DFT results

When a onefold-coordinated O atom bonded to a single Hf near the interface of amorphous HfO2 on monolayer WSe2 (1.3 Å into the amorphous HfO2 from interface 1) is calculated with r2SCAN+rVV10 (remark: one site in one model; shallow levels aren't counted), the stable charge across the gap of monolayer WSe2 is -1 e.